First-principles data

## Zr<sub>2</sub>AlGe (P2<sub>1</sub>/m, No. 11)
DFT-r2SCAN results
maximum ρλ over the transport axes: 36.1 ×10⁻¹⁶ Ω m²

## Eu2MgH6 (P-3m1)
DFT-r2SCAN results
absolute value of the nuclear quadrupole coupling constant of magnesium: 5.37 MHz
max. NQR freq. (Mg): 1.61 MHz
hydrogen electric field gradient (V<sub>zz</sub>): 0.32 ×10²¹ V/m²
H quadrupolar asymmetry parameter η<sub>Q</sub>: 0.10
absolute value of the nuclear quadrupole coupling constant of hydrogen: 0.022 MHz
max. NQR freq. (H): 0.017 MHz

## Sc<sub>3</sub>Pd<sub>2</sub>Ga<sub>9</sub> (Immm, No. 71)
DFT-r2SCAN results
ΔH<sub>f</sub>: -0.6 eV/atom

## K<sub>2</sub>EuI<sub>4</sub> (Pbam, No. 55)
r2SCAN+rVV10 results
modulus of the Eu atomic spin moment with SO coupling: 6.91 μ_B
net spin moment μ<sub>S</sub> from a spin-orbit calculation: 6.98 μB per formula unit

## Ag<sub>3</sub>ZnF<sub>8</sub> (Cm, No. 8)
DFT-r2SCAN results
volume per atom: 16 Å^3/atom

## SrNiPdSb<sub>2</sub> (P4/nmm, No. 129)
DFT-r2SCAN results
5p orbital population per Sb atom (occupied states): 3.8
occupied Sb 5p band center relative to the Fermi level: -3.45 eV

## Zr<sub>2</sub>Ir (Pnma, No. 62), 193Ir Mössbauer spectrum
DFT-r2SCAN results
Ir Mössbauer shift δ (w.r.t. Ir metal): 2.44 mm/s

## SrAl<sub>2</sub>Ge<sub>2</sub> (P-3m1, No. 164)
DFT-r2SCAN results
volume per atom: 23 Å^3/atom

## CuGa<sub>2</sub>O(SeO<sub>3</sub>)<sub>3</sub> (Pmna, No. 53)
r2SCAN+U results
shortest Se–O bond length: 1.69 Å
shortest Ga–O bond length: 1.84 Å
shortest Cu–O bond length: 1.91 Å

## MgInRhO4 (P4122)
DFT-r2SCAN results
ΔH<sub>f</sub>: -1.8 eV/atom

## Zn<sub>2</sub>MnTeO<sub>6</sub> (C2/c, No. 15)
r2SCAN+U shifted to the HSE06 gap results
long-wavelength refractive index: 1.94
electronic part of the relative permittivity (ε<sub>el</sub>): 3.75
index of refraction at 589 nm: 2.00
optical birefringence (λ → ∞): 0.055
Δn at 589 nm: 0.070
optical absorption edge at 1 μm⁻¹ (direct transitions only): 3.07 eV

## TiNb<sub>4</sub>Ir<sub>5</sub> (P4/mmm, No. 123)
DFT-r2SCAN results
Ti-3d N(E<sub>F</sub>) per eV per Ti atom: 0.69
Nb-4d N(E<sub>F</sub>) per eV per Nb atom: 0.91
Ir-5d N(E<sub>F</sub>) per eV per Ir atom: 0.36

## NaTlSiO4 (Pnma)
DFT-r2SCAN results
ΔH<sub>f</sub>: -2.0 eV/atom

## BaCo<sub>2</sub>Sn<sub>2</sub>O<sub>7</sub> (C2/m, No. 12)
r2SCAN+U results
ΔH<sub>f</sub>: -1.9 eV/atom

## ZrPd<sub>2</sub>Au (I4/mmm, No. 139)
DFT-r2SCAN results
volume per atom: 17 Å^3/atom

## Rb3Tl2Br9 (P-3m1)
DFT-HSE06 results
calculated E<sub>g</sub> (direct): 0.86 eV
bandgap calculated with spin–orbit coupling (SOC): 0.68 eV
calculated minimum direct band gap with spin-orbit coupling: 0.74 eV

## K2PtPaO6 (Fm-3m)
DFT-r2SCAN results
ħω_p: 2.44 eV
root-mean-square Fermi velocity: 2.65 ×10⁵ m/s
electrical resistivity times electron MFP: 22.0 ×10⁻¹⁶ Ω m²

## MgMn<sub>2</sub>Sb<sub>4</sub>O<sub>12</sub> (P1, No. 1)
DFT-HSE06 results
calculated E<sub>g</sub> (direct): 2.90 eV
bandgap calculated with spin–orbit coupling (SOC): 2.72 eV

## Ca5P3F (P63/mcm)
r2SCAN shifted to the HSE06 gap results
index of refraction at 589 nm for light polarized perpendicular to the c-axis: 3.21
n<sub>c</sub>(589 nm): 3.13

## Ta<sub>6</sub>VMo (I4/mmm, No. 139)
DFT-r2SCAN results
modulus of the V atomic spin moment with SO coupling: 1.47 μ_B

## hexagonal CsMgPO<sub>4</sub>·6H<sub>2</sub>O
r2SCAN+rVV10 shifted to the HSE06 gap results
optical absorption edge at 1 μm⁻¹ (direct transitions only): 8.05 eV
calculated absorption onset energy minus bandgap: 1.24 eV
optical absorption edge at 10 μm⁻¹ (direct transitions only): 8.48 eV
α<sub>direct</sub> at λ = 589 nm: 0.00 per μm
ideal solar conversion efficiency of a 0.5 micron thick PV cell without phonon-assisted absorption: 0.0 %

## Sr<sub>4</sub>Pt<sub>2</sub>Bi<sub>5</sub> (P2/m, No. 10)
r2SCAN+rVV10 results
width of the hyperbolic frequency range: 0.00 eV
average interband ε₂ between 800 and 2500 nm: 30

## Ba<sub>4</sub>VN<sub>4</sub> (P-1, No. 2)
r2SCAN shifted to the HSE06 gap results
refractive index n at 48° from [010] (λ = 589 nm): 2.67
n (λ = 589 nm, E at 52° to a): 2.85
n (λ = 589 nm, E at 23° to c): 2.86

## AlCrWO<sub>6</sub> (P-31c, No. 163)
r2SCAN+U results
Θ<sub>CW</sub>: -5.7 K

## NaFeSe<sub>2</sub> (C2/c, No. 15)
DFT-r2SCAN results
volume per atom: 25 Å^3/atom

## Ca<sub>2</sub>GdOsO<sub>6</sub> (C2/m, No. 12)
DFT-r2SCAN results
electron effective mass m<sub>n</sub>* (density of states): 1.9 m0
effective density of states in the conduction band at 300 K: 6.8e+19 per cm³
spacing of the two lowest conduction bands in the spin channel of the CBM: 0.28 eV
hole effective mass: 3.8 m0
hole DOS mass m<sub>dh</sub>: 4.6 m0
valence band effective density of states N<sub>v</sub> at 300 K: 2.4e+20 per cm³

## Sc<sub>2</sub>GaSi (Amm2, No. 38)
DFT-r2SCAN results
shear modulus G: 67.1 GPa
Young's modulus (Y): 163 GPa
Poisson ratio: 0.21
mass density: 4.10 g/cm³
B: 94.7 GPa
A<sub>U</sub>: 0.40

## ScMgZr<sub>2</sub>N (P4/mmm, No. 123)
DFT-r2SCAN results
real part of the dielectric function at 633 nm: 3.6
absorptive part ε<sub>2</sub> of the complex permittivity for 633 nm light: 16

## La4Ni2Sn5 (C2/m)
DFT-r2SCAN results
volume per atom: 26 Å^3/atom

## YNp2O6 (P-1)
r2SCAN+U results
shortest Np–O bond length: 2.08 Å
shortest Y–O bond length: 2.33 Å

## MgHg<sub>4</sub>S<sub>5</sub> (I-4m2, No. 119)
r2SCAN+rVV10 results
shortest Mg–S bond length: 2.45 Å
shortest Hg–S bond length: 2.55 Å

## UCuP<sub>2</sub> (I4/mmm, No. 139)
DFT-r2SCAN results
copper electric field gradient (V<sub>zz</sub>): 0.40 ×10²¹ V/m²
Cu quadrupolar asymmetry parameter η<sub>Q</sub>: 0.00
absolute value of the nuclear quadrupole coupling constant of copper: 2.11 MHz
max. NQR freq. (Cu): 1.06 MHz